* Ti4Sb3 (space group I-43d), Ga substituting for Sb, 1 in 12: PBEsol lattice constant a 8.070 Å, mean distance from the doped site to its 8 nearest neighbours 2.714 Å, change in volume per atom -1.333 %